Calculated properties

According to r2SCAN, LaHfTa3O11 [C2] has an energy offset between the first and second valence bands of 0.00 eV. According to r2SCAN+rVV10, LaTe₂O₅Br [I4/mmm, #139] has a principal component of the electric field gradient at the lanthanum site of -4.33 ×10²¹ V/m², a η of the EFG at La of 0.00, a magnitude of C_Q(La) of 21.6 MHz, a highest nuclear quadrupole resonance frequency of lanthanum of 4.62 MHz, a principal component of the electric field gradient at the bromine site of -6.44 ×10²¹ V/m² and a η of the EFG at Br of 0.43.